Simulation summary

Crystal	Functional	Remark	Migration barrier of the pair of substitutional Se and a vacancy on Ag sites (along [001]) [eV]
GB diffusion of Se in the Σ5 (210)[001] symmetric tilt GB of fcc Ag	DFT-PBEsol	the same calculation in r2SCAN missed its lab check	0.69